Simulation summary

Compound	Space group	System	Method	Remark	Surface energy per unit area [J m⁻²]	lab value
AlBaSiH	P3m1, #156	(112̄0) surface plane	r2SCAN+rVV10	-	1.01	-
Ge₃O₅F₂	Immm, #71	(001) surface plane	r2SCAN+rVV10	-	0.17	-
ThCeO₄	P4/mmm, #123	(100) surface plane	r2SCAN+rVV10	-	1.38	-
PdBa₂Sb	Fm3̄m, #225	(111) surface plane	r2SCAN meta-GGA	-	0.30	-
AcAlN2	P3121	(10-10) surface	r2SCAN+rVV10	-	1.94	-
ScOF (scandium oxyfluoride)	Fddd, #70	(331) surface plane	r2SCAN meta-GGA	-	0.80	-
AlGa₂Cu₂	P3̄m1, #164	(011̄1) surface plane	r2SCAN meta-GGA	-	0.86	-
zinc-blende InAs	F-43m	(100) surface	r2SCAN+rVV10	-	0.86	InAs (F-43m): surface energy 0.43 J/m² (single crystal, (110) face, indentation)
La4Lu	I4/m	(121) surface	r2SCAN+rVV10	-	0.94	-
La₂Sb	I4/mmm, #139	(001) surface plane	DFT (PBE)	-	0.58	-
AuLa	Cmcm, #63	(110) surface plane	r2SCAN meta-GGA	-	0.97	-
PtBa₂	R3̄m, #166	(0001) surface plane	DFT (PBE)	-	0.18	-
CsLaSe2	R-3m	(10-14) surface	r2SCAN+rVV10	-	0.41	-
HfK₂I₆	P3̄, #147	(0001) surface plane	rev-vdW-DF2	-	0.09	-
Ir₃Si	I4/mcm, #140	(103) surface plane	r2SCAN meta-GGA	-	2.75	-
cubic antiperovskite Sr₃AsN	-	(110) surface plane	r2SCAN+rVV10	-	0.73	-
La2Be3Si	P6/mmm	(10-11) surface	r2SCAN meta-GGA	-	1.13	-
PtAc₃Ge₂	Pnma, #62	(101) surface plane	r2SCAN meta-GGA	-	0.64	-
PtCa	Pm3̄m, #221	(111) surface plane	r2SCAN+rVV10	-	1.14	-
La₈Ca₃N₉H₂	P1̄, #2	(11̄3) surface plane	r2SCAN+rVV10	-	0.82	-
full-Heusler Pd₂MgSb	-	(331) surface plane	r2SCAN meta-GGA	-	0.93	-
BaCuSi	P63/mmc	(10-13) surface	DFT (PBE)	-	0.71	-
Pd₂BaRaP₂	P2₁, #4	(100) surface plane	r2SCAN meta-GGA	-	0.73	-
6R-lead iodide	-	(0001) surface plane	r2SCAN+rVV10	-	0.09	-
AcS	Fm3̄m, #225	(100) surface plane	r2SCAN+rVV10	-	0.78	-
Pd₂TlS₃	P3̄m1, #164	(0001) surface plane	r2SCAN+rVV10	-	0.28	-
BaPt5	P6/mmm	(11-21) surface	r2SCAN meta-GGA	-	1.48	-
Zn₂YCsSe₄	C2/m, #12	(001) surface plane, a different cut	r2SCAN+rVV10	may be polar	0.58	-
half-Heusler BiPdLu	F4̄3m, #216	(100) surface plane	r2SCAN+rVV10	-	1.28	-
RhTi₂	I4/mmm, #139	(103) surface plane	DFT (PBE)	-	2.03	-
PdYTe	F4̄3m, #216	(110) surface plane	r2SCAN+rVV10	-	0.59	-
TiRu₂Si	Fm3̄m, #225	(331) surface plane	r2SCAN meta-GGA	-	3.00	-